Simulation summary

a 4-layer stack of MoSe2 in AbA CaC AcA CaC stacking, sites lettered from the bottom, anions in capitals / HSE06 on r²SCAN+rVV10 geometries (remark: not checked against measurements) / mean electrostatic potential at layer 2's atoms minus layer 1's (from the bottom): 53.0 mV / mean electrostatic potential at layer 3's atoms minus layer 2's (from the bottom): 0.3 mV / mean electrostatic potential at layer 4's atoms minus layer 3's (from the bottom): -7.5 mV
5-layer stack of WSe2 in AbA BcB CaC BcB AbA stacking, anion positions in capital letters, lowest atomic plane first / rev-vdW-DF2 (remark: not checked against measurements) / mean electrostatic potential at layer 2's atoms minus layer 1's (from the bottom): -42.7 mV / mean electrostatic potential at layer 3's atoms minus layer 2's (from the bottom): -51.4 mV / mean electrostatic potential at layer 4's atoms minus layer 3's (from the bottom): 51.4 mV / mean electrostatic potential at layer 5's atoms minus layer 4's (from the bottom): 42.7 mV
5-layer stack of BN in Ab Ca Bc Cb Bc stacking, anion positions in capital letters, lowest atomic plane first / r²SCAN+rVV10 (remark: not checked against measurements) / mean electrostatic potential at layer 2's atoms minus layer 1's (from the bottom): -93.9 mV / electron transfer upward from layer 1 to layer 2: 2.94 ×10¹² cm⁻² / mean electrostatic potential at layer 3's atoms minus layer 2's (from the bottom): -119.3 mV / electron transfer upward from layer 2 to layer 3: 3.22 ×10¹² cm⁻² / mean electrostatic potential at layer 4's atoms minus layer 3's (from the bottom): -2.7 mV / electron transfer upward from layer 3 to layer 4: -0.01 ×10¹² cm⁻²
5-layer stack of WS2 in AbA CaC BcB CaC AbA stacking, anion positions in capital letters, lowest atomic plane first / HSE06 on r²SCAN+rVV10 geometries (remark: not checked against measurements) / mean electrostatic potential at layer 2's atoms minus layer 1's (from the bottom): 54.4 mV / mean electrostatic potential at layer 3's atoms minus layer 2's (from the bottom): 49.2 mV / mean electrostatic potential at layer 4's atoms minus layer 3's (from the bottom): -49.2 mV / mean electrostatic potential at layer 5's atoms minus layer 4's (from the bottom): -54.4 mV
stack of α-In2Se3-type In2S3 (fourfold side down), α-In2Se3-type In2S3 (fourfold side up) and α-In2Se3-type In2S3 (fourfold side down) (bottom to top) in AbBcA BaCcB CaAbC stacking, anion positions in capital letters, lowest atomic plane first / rev-vdW-DF2 with spin-orbit coupling (remark: not checked against measurements) / mean electrostatic potential at layer 2's atoms minus layer 1's (from the bottom): 16.5 mV / mean electrostatic potential at layer 3's atoms minus layer 2's (from the bottom): -5.2 mV
3-layer stack of MoSi2N4 in AbBcBbA CaAbAaC AcCbCcA stacking, anion positions in capital letters, lowest atomic plane first / optB86b-vdW (remark: not checked against measurements) / mean electrostatic potential at layer 2's atoms minus layer 1's (from the bottom): -128.8 mV / mean electrostatic potential at layer 3's atoms minus layer 2's (from the bottom): -3.8 mV
5-layer stack of MoS2 in AbA BcB CbC BaB AbA stacking, anion positions in capital letters, lowest atomic plane first / DFT (LDA) (remark: not checked against measurements) / mean electrostatic potential at layer 2's atoms minus layer 1's (from the bottom): -68.6 mV / mean electrostatic potential at layer 3's atoms minus layer 2's (from the bottom): -1.9 mV / mean electrostatic potential at layer 4's atoms minus layer 3's (from the bottom): -80.9 mV / mean electrostatic potential at layer 5's atoms minus layer 4's (from the bottom): -15.4 mV
stack of α-In2Se3 (fourfold side up), α-In2Se3 (fourfold side down) and α-In2Se3 (fourfold side down) (bottom to top) in AcBbA BcCaB CaAbC stacking, anion positions in capital letters, lowest atomic plane first / optB86b-vdW (remark: not checked against measurements; rough, as the gap is nearly or fully closed) / mean electrostatic potential at layer 2's atoms minus layer 1's (from the bottom): 151.5 mV / mean electrostatic potential at layer 3's atoms minus layer 2's (from the bottom): -805.7 mV